Simulation summary

amorphous indium zinc oxide (In:Zn = 2:1 in atomic ratio) with interstitial hydrogen, 168-atom model no. 2 by DD-PBE0 (remark: a learned potential made the glass; not checked against measurements) → transition level below conduction band (+1/-1, between each charge's most stable site, counting only the hydride at -1) -1.01 eV, transition level below conduction band (+1/-1, between each charge's most stable site) -0.60 eV
amorphous indium zinc oxide (In:Zn = 1:5 in atomic ratio) with interstitial hydrogen, per-site values, averaged by HSE06 hybrid DFT (remark: a learned potential made the glass; not checked against measurements; the RPA puts such levels lower in energy) → transition level below conduction band (+1/-1, counting only the hydride at -1) -0.98 eV
oxygen interstitial defect in amorphous In-Ga-Zn oxide of metal composition In:Ga:Zn = 1:2:1, at a site where it rests at charge 0 as a peroxide ion, with O bonded to In at 2.14 Å, In at 2.20 Å, and O bonded to Zn at 2.01 Å, Zn at 2.21 Å, In at 2.25 Å by HSE06 hybrid DFT (remark: a learned potential made the glass; not checked against measurements, and a related check on crystals missed; the RPA puts such levels lower in energy; one site in one model) → transition level below conduction band (0/-2) 0.82 eV
N_O in amorphous In-Ga-Zn-O (In:Ga:Zn = 3:2:1), O site, defect-free cell: d(O–Ga) = 1.88 Å, d(O–Zn) = 1.98 Å, d(O–In) = 2.36, 2.58 Å by r2SCAN meta-GGA (remark: a learned potential made the glass; not checked against measurements, and a related check on crystals missed; a single hole may be bound too weakly; one site in one model) → transition level below conduction band (+1/0) 0.79 eV, transition level below conduction band (0/-1) 0.81 eV, transition level above valence band (+1/0) 0.53 eV, transition level above valence band (0/-1) 0.51 eV
O interstitial defect in amorphous InGaZnO₄, site relaxing to a peroxide at q = 0, d(O–Zn) = 1.94 Å and d(O–In) = 2.19 Å on the first O, d(O–In) = 2.16, 2.20, 2.30 Å on the second by HSE06 (relaxed in HSE06) (remark: a learned potential made the glass; not checked against measurements, and a related check on crystals missed; one site in one model) → transition level below conduction band (0/-1) 0.47 eV, transition level below conduction band (-1/-2) 1.02 eV, transition level above valence band (0/-2) 1.89 eV, transition level above valence band (0/-1) 2.17 eV, transition level above valence band (-1/-2) 1.62 eV
interstitial O in amorphous In-Ga-Zn oxide (In:Ga:Zn = 1:4:1), at a site where it rests at charge 0 as a peroxide ion, with O bonded to Ga at 2.03 Å, Ga at 2.10 Å, and O bonded to Zn at 2.03 Å, In at 2.17 Å, In at 2.25 Å by HSE06 (relaxed in HSE06) (remark: a learned potential made the glass; not checked against measurements, and a related check on crystals missed; one site in one model) → transition level below conduction band (-1/-2) 1.87 eV, transition level above valence band (-1/-2) 1.17 eV
Cl on O's site in amorphous In-Ga-Zn oxide (In:Ga:Zn = 1:3:6), at an O site originally bonded to Ga at 1.84 Å, Zn at 1.99 Å, Zn at 2.01 Å, Zn at 2.07 Å by HISS (remark: a learned potential made the glass; not checked against measurements; one site in one model) → transition level below conduction band (+1/-1) -0.36 eV
V_O in amorphous In-Ga-Zn-O (In:Ga:Zn = 2:3:1 at. ratio), 174-atom model no. 2 by HISS (remark: a learned potential made the glass; not checked against measurements) → transition level below conduction band (+2/0, between each charge's most stable site) 0.02 eV
V_O in amorphous In-Ga-Zn-O (In:Ga:Zn = 1:1:2 at. ratio), 162-atom model no. 8 by HSE06 hybrid DFT (remark: a learned potential made the glass; not checked against measurements; the RPA puts such levels lower in energy) → transition level below conduction band (+2/0, between each charge's most stable site) -0.07 eV
O interstitial defect in amorphous In₂O₃, at a site where it rests at charge 0 as a peroxide ion, with O bonded to In at 2.20 Å, In at 2.49 Å, In at 2.58 Å, In at 2.65 Å, and O bonded to In at 2.21 Å, In at 2.27 Å, In at 2.31 Å by HSE06 hybrid DFT (remark: a learned potential made the glass; not checked against measurements, and a related check on crystals missed; a single hole may be bound too weakly; one site in one model) → transition level below conduction band (0/-1) -0.44 eV, transition level below conduction band (-1/-2) 0.52 eV, transition level above valence band (0/-1) 2.35 eV, transition level above valence band (-1/-2) 1.40 eV
peroxide state of self-trapped holes (charge +2) in amorphous In-Ga oxide with cation ratio In:Ga = 1:1, on atoms within a few Å of an O site at the top of the valence band, originally bonded to In at 2.00 Å, In at 2.04 Å by HSE06 hybrid DFT (remark: a learned potential made the glass; not checked against measurements, and a related check on crystals missed; one site in one model; includes a lasting rearrangement of the glass) → transition level below conduction band (+2/0) 1.51 eV, transition level above valence band (+2/0) 0.99 eV
N on O's site in amorphous In-Ga-Zn oxide (In:Ga:Zn = 10:1:1), at an O site originally bonded to Zn at 2.03 Å, In at 2.13 Å, In at 2.16 Å, In at 2.37 Å by r2SCAN meta-GGA (remark: a learned potential made the glass; not checked against measurements, and a related check on crystals missed; the RPA puts such levels lower in energy; one site in one model; includes a lasting rearrangement of the glass) → transition level below conduction band (+1/-1) 0.31 eV
O-vacancy defect in an a-In-Ga-O film composition of In:Ga = 1:2 (atomic), per-site values, averaged by DD-PBE0 (remark: a learned potential made the glass; not checked against measurements; some of its traps are shallow in r2SCAN, and may ionise in a larger cell) → transition level below conduction band (+2/0) 0.49 eV, transition level below conduction band (+2/0, after any downhill hop at each charge) 0.33 eV, transition level below conduction band (+2/0, with both charges kept at one site) 0.66 eV
interstitial O in amorphous In-Ga-Zn oxide (In:Ga:Zn = 3:1:1), at a site where it rests at charge 0 as a peroxide ion, with O bonded to In at 2.23 Å, In at 2.26 Å, and O bonded to In at 2.08 Å, Ga at 2.14 Å by HSE06 (relaxed in HSE06) (remark: a learned potential made the glass; not checked against measurements, and a related check on crystals missed; the RPA puts such levels lower in energy; one site in one model) → transition level below conduction band (0/-2) 0.26 eV
amorphous indium zinc oxide (In:Zn = 5:1 in atomic ratio) with interstitial oxygen, at a site where it rests at charge 0 as a peroxide ion, with O bonded to Zn at 2.05 Å, In at 2.30 Å, In at 2.37 Å, and O bonded to In at 2.12 Å, In at 2.23 Å, In at 2.39 Å by HSE06 (relaxed in HSE06) (remark: a learned potential made the glass; not checked against measurements, and a related check on crystals missed; one site in one model; includes a lasting rearrangement of the glass) → transition level below conduction band (0/-1) 0.90 eV, transition level below conduction band (-1/-2) 0.26 eV, transition level above valence band (0/-1) 1.07 eV, transition level above valence band (-1/-2) 1.71 eV
interstitial O in amorphous In-Ga oxide (In:Ga = 1:5), at a site where it rests at charge 0 as a peroxide ion, with O bonded to Ga at 1.91 Å, Ga at 2.07 Å, and O bonded to Ga at 1.98 Å, Ga at 2.29 Å by HISS (remark: a learned potential made the glass; not checked against measurements, and a related check on crystals missed; a single hole may be bound too weakly; one site in one model) → transition level below conduction band (0/-1) 1.35 eV, transition level below conduction band (-1/-2) 1.75 eV, transition level above valence band (0/-1) 2.83 eV, transition level above valence band (-1/-2) 2.43 eV